Calculations on Mn_{Li} in LiNbO3-type lithium tantalate with DD-RSH-CAM (remark: this charge state isn't settled) yield a Mn–O nearest-neighbour bond length for charge +6 of 1.83 angstrom, a manganese displacement from the lattice site in the +6 charge state of 0.46 angstrom, a Mn–O nearest-neighbour bond length for charge +5 of 1.83 angstrom, a manganese displacement from the lattice site in the +5 charge state of 0.42 angstrom, a Mn–O nearest-neighbour bond length for charge +4 of 1.83 angstrom and a manganese displacement from the lattice site in the +4 charge state of 0.37 angstrom.